DFT-r2SCAN run on CuRh5Sc2B2 [#127], Ni_Cu, on 1 of 4 sublattice sites finished: substitutional energy = 0.36 eV
PET-MAD-S 1.6 (machine-learned potential) run on GaRbSbH [#156], Te_Sb, on 1 of 9 sublattice sites finished: substitutional energy = -0.50 eV
vdW-DF2 run on delafossite AlCuO2 [#166], Ag_Al, on 1 of 16 sublattice sites (remark: doubtful: it includes the strain energy of another functional's geometry) finished: substitutional energy = 8.95 eV
DFT-HSE06 run on NbTi3N [#166], W_Nb, on 1 of 7 sublattice sites finished: substitutional energy = 0.20 eV
SCAN+rVV10 run on InCuSiO4 [#74], Ga_Si, on 1 of 6 sublattice sites (remark: doubtful: it includes the strain energy of another functional's geometry) finished: substitutional energy = 2.58 eV
DFT-r2SCAN run on Sn3Cu2Au [#164], In_Sn (site 2 of 3), on 1 of 18 sublattice sites finished: substitutional energy = -0.27 eV
DFT-r2SCAN run on Al2Ga2InSb5 [#8], Mg_Ga (site 1 of 2), on 1 of 6 sublattice sites (remark: doubtful) finished: substitutional energy = 0.12 eV
BEEF-vdW run on AgTi2 [#139], Ir_Ti, on 1 of 18 sublattice sites (remark: doubtful: it includes the strain energy of another functional's geometry) finished: substitutional energy = -0.56 eV
DFT-HSE06 run on wurtzite ZnTe [P63mc], Au substituting for Zn, 1 in 18 (remark: doubtful: it includes the strain energy of another functional's geometry) finished: substitutional energy = 1.89 eV
BEEF-vdW run on beta-V2O5, Gd_V (9-fold site), on 1 of 8 sublattice sites (remark: doubtful: it includes the strain energy of another functional's geometry) finished: substitutional energy = -0.35 eV
MACE-MPA-0 (machine-learned potential) run on MoTiSe3Te [#156], P_Se (site 2 of 3), on 1 of 12 sublattice sites (remark: doubtful: it includes the strain energy of another functional's geometry) finished: substitutional energy = 1.01 eV
DFT-PBEsol run on hexagonal GaInO3 [#194], Gd_In, on 1 of 6 sublattice sites finished: substitutional energy = -4.36 eV
AM05 run on InGa4NAs4 [R3m], Al substituting for Ga (site 1 of 4), 1 in 16 (remark: doubtful: it includes the strain energy of another functional's geometry) finished: substitutional energy = -0.15 eV
DFT-PBEsol run on Ru2Ca2O7 [#141], Se_O (next to 4 Ca), on 1 of 28 sublattice sites finished: substitutional energy = 4.59 eV
DFT-HSE06 run on Ge2N2O [#36], Br_N, on 1 of 16 sublattice sites (remark: doubtful: it includes the strain energy of another functional's geometry) finished: substitutional energy = 4.51 eV
SevenNet-l3i5 (machine-learned potential) run on MoSc6As2 [#189], Ta_Sc (12-fold site), on 1 of 18 sublattice sites finished: substitutional energy = 0.40 eV
PET-OMat-S (machine-learned potential) run on 1T-HfS2, Li_Hf, on 1 of 9 sublattice sites (remark: doubtful: it includes the strain energy of another functional's geometry) finished: substitutional energy = 5.78 eV
DFT-r2SCAN run on TiHf2N3 [#11], C_N (next to 5 Hf and 1 Ti), on 1 of 12 sublattice sites (remark: doubtful: two programs disagree under PBEsol) finished: substitutional energy = 1.25 eV
DFT-HSE06 run on ZnAg6Ca2 [#164], Ni_Ag, on 1 of 18 sublattice sites (remark: doubtful: it includes the strain energy of another functional's geometry) finished: substitutional energy = 0.53 eV
PBEsol+D3(BJ) run on CuC4NH3I [#2], Au_Cu, on 1 of 4 sublattice sites (remark: doubtful: it includes the strain energy of another functional's geometry) finished: substitutional energy = 0.82 eV
DFT-r2SCAN run on tetragonal TiSrO3, Ir_Sr, on 1 of 8 sublattice sites finished: substitutional energy = 10.82 eV
PBEsol+D3(BJ) run on SnSrTeO6 [#149], In_Sn, on 1 of 6 sublattice sites (remark: doubtful: it includes the strain energy of another functional's geometry) finished: substitutional energy = 2.63 eV
DFT-PBEsol run on WBa2O3F4 [#9], Br_O (site 3 of 3), on 1 of 12 sublattice sites finished: substitutional energy = 5.06 eV
MS1 run on Al2Ga3In3As8 [#8], Si_Al (site 1 of 2), on 1 of 6 sublattice sites (remark: doubtful: it includes the strain energy of another functional's geometry) finished: substitutional energy = 2.09 eV